DFT results

compound, case, method, remark, result
a free-standing (001) film of 2 cation layers cut from tetragonal (P42/nmc) HfO2, "indexed on a 3.6 × 3.6 × 5.2 Å cell, with 2 H2O taken up on each face per 25 Å² cell", r²SCAN+rVV10, not checked against measurements; it may have no barrier to the lower form; only metastable, magnitude of the lateral cation–anion polar displacement at the film's mid-thickness 0.046 angstrom; size of the out-of-plane polar shift between the cation and anion sublattices in the middle of the film 0.013 angstrom
monoclinic (P21/c) ZrO2 with Pr on 12.5% of the cation sites and compensating vacancies on 3.12% of the O sites, "stress-free, one quasi-random Zr28Pr4O62 cell", HSE06 on r²SCAN+rVV10 geometries, not checked against measurements; 4f levels left out, calculated bandgap energy (counting any defect levels) 5.11 eV